Calculated properties

crystal & symmetry & case & method & remark & formation enthalpy [eV atom⁻¹] \\
\hline
rhombohedral ZnHgAs$_2$P$_2$ & R3m, rhombohedral & 2:2 superlattice & HSE06 & doubtful: it includes the strain energy of another functional's geometry & 0.17 \\
tetragonal MnFeAl$_4$ & P4/mmm, tetragonal & - & r²SCAN & doubtful & -0.23 \\
3R-NbSe2 & R3m & - & rSCAN & doubtful: it includes the strain energy of another functional's geometry & -0.99 \\
trigonal Rb$_2$InGaAs$_2$H$_2$ & P3m1, trigonal & 2:2 superlattice & PBEsol & - & -0.33 \\
tetragonal Ti$_2$TaMoGeSi & P4mm, tetragonal & 1:1 superlattice & LDA & doubtful: it includes the strain energy of another functional's geometry & -0.44 \\
Hf2ZrTiC2Si2 & Pm & 1 + 1 superlattice & r²SCAN & - & -0.88 \\
monoclinic PdPtSe$_4$ & P2$_1$/c, monoclinic & 1:1 superlattice & LDA & doubtful: it includes the strain energy of another functional's geometry & -0.28 \\
orthorhombic In$_3$AsSb$_2$ & F222, orthorhombic & - & r2SCAN+SOC & doubtful: it includes the strain energy of another functional's geometry & -0.02 \\